DFT results

When polar orthorhombic (Pca21) Hf₀.₅Zr₀.₅O₂ with Ga on 6.25% of the cation sites and compensating vacancies on 1.56% of the O sites (film orientation (111), +1% biaxial strain, single quasi-random Hf₁₅Zr₁₅Ga₂O₆₃ supercell, lowest unconstrained path located for switching 32 formula units) is calculated with r2SCAN meta-GGA (remark: not checked against measurements), the switching barrier is 28.3 meV per formula unit.